Simulation summary

Zn7HfTaO4N5 (space group Cc)
functional: HSE06 hybrid DFT
heat of formation: -1.07 eV atom⁻¹

CdNiHf2O7(1 0 1) (space group Cmcm)
functional: r2SCAN meta-GGA
remark: a learned potential puts a cut that couldn't be used 0.13 J/m² lower
E_vac − E_VBM (semilocal DFT): 7.16 eV
electron affinity χ from a semilocal functional: 6.21 eV